Computed values

crystal & system & functional & result \\
\hline
third intermediate in the aqueous cleavage of the Si-O bond of Si(OSiH3)2F-OSiH3 (a cluster model of SiO2) by F⁻ & 3 further explicit waters, etchant at 1 mol/L, associative path; at this point: adduct & B3LYP-D4/C-PCM & internuclear distance of the scissile Si–O bond to the leaving group 2.006 angstrom \\
the first transition state in the aqueous cleavage of the Si-O bond of Si(OH)F2-OSiH3 (a cluster model of SiO2) by HF2⁻ & 6 further explicit waters, etchant at 1 mol/L, associative path; at this point: Si-F forms & B3LYP-D4/C-PCM & internuclear distance of the scissile Si–O bond to the leaving group 1.618 angstrom; imaginary frequency (absolute value) 136 cm^-1; length of the forming Si–F bond 2.324 angstrom; angle between the forming bond and the leaving-group bond 80 ° \\
transition state of the gas-phase silylation Rh(acac)(cod) + Si2H6 → Rh(SiH3)(cod) + SiH3OC(CH3)(CHC(CH3)(O)) & singlet path, step 1 of 2; acac: acetylacetonate, cod: 1,5-cyclooctadiene & ωB97X-D3(BJ) & r(Si–O) for the bond made in the reaction 2.84 angstrom; Mayer bond index of the Si-O bond that the reaction creates 0.02 \\
the second transition state in the aqueous cleavage of the Si-O bond of Si(OH)2-O in the ring Si(OH)2O(SiH2O) (a cluster model of strained SiO2) by water & 3 further explicit waters, in pure water, associative path; at this point: H transfer & B3LYP-D4/C-PCM & internuclear distance of the scissile Si–O bond to the leaving group 1.832 angstrom; imaginary frequency (absolute value) 543 cm^-1 \\